Computed values

Compound	Case	Method	Remark	Log10 of the uptake rate on W(110) over that on Si3N4 (250 °C)	Log10 of the uptake rate on W(110) over that on Si3N4 (400 °C)
clean W(110) vs. a-Si3N4 bearing 4.3 NH2/nm² and 4.3 NH/nm²	initial uptake of MoCl5 after the inhibitor iodoethane (100 Pa; a full layer wherever it stays), precursor at 10 Pa	transition-state theory on r2SCAN+rVV10 (no better than guessing on published processes)	this method missed its lab check on sticking probabilities; first steps on ideal surfaces, not a film's selectivity; one patch of a glass that a learned potential made; the slab has a lower form; this approach missed its lab check on selectivity; uptake on Si3N4 may be too high; uptake on W(110) is rough	0.0	-0.2